Computed values

Within DFT-PBEsol, Ni2Co3AgAl6 (P-3m1) is found to have a density of states within about 0.4 eV of the Fermi energy of 0.616 states/eV per atom. Zr4Hf3N7 (C2/m) (ε_biax = +3% in the (001) plane) was studied in r2SCAN+rVV10, where its density of states within about 0.4 eV of the Fermi energy equals 0.294 states/eV per atom.